Calculated properties

scalar-relativistic CCSD(T) run on isolated neutral Be–Rb atom pair, most stable electronic state found within the spin-unrestricted approach (remark: unlike r2SCAN's) finished: net number of unpaired spins at a separation of 1.6 Å = 1, net number of unpaired spins at a separation of 1.8 Å = 1
scalar-relativistic ωB97M-V run on an isolated pair of neutral B and V atoms, lowest electronic state found, spin-unrestricted (remark: unlike r2SCAN's) finished: net number of unpaired spins at a separation of 0.4 Å = 2, net number of unpaired spins at a separation of 0.45 Å = 2, net number of unpaired spins at a separation of 0.5 Å = 2, net number of unpaired spins at a separation of 0.6 Å = 2, net number of unpaired spins at a separation of 0.7 Å = 2, net number of unpaired spins at a separation of 0.8 Å = 2
scalar-relativistic ωB97M-V run on isolated neutral O–Fe atom pair, most stable electronic state found within the spin-unrestricted approach (remark: unlike r2SCAN's) finished: net number of unpaired spins at a separation of 0.45 Å = 0.00, net number of unpaired spins at a separation of 0.5 Å = 0.00, net number of unpaired spins at a separation of 0.7 Å = 0.00, net number of unpaired spins at a separation of 0.8 Å = 0.00, net number of unpaired spins at a separation of 1.1 Å = 0.00
scalar-relativistic r²SCAN run on isolated neutral Mg–Zn atom pair, most stable electronic state found within the spin-unrestricted approach finished: net number of unpaired spins at a separation of 0.2 Å = 0.00, net number of unpaired spins at a separation of 0.25 Å = 2, net number of unpaired spins at a separation of 0.3 Å = 2, net number of unpaired spins at a separation of 0.35 Å = 2, net number of unpaired spins at a separation of 0.4 Å = 2, net number of unpaired spins at a separation of 0.45 Å = 2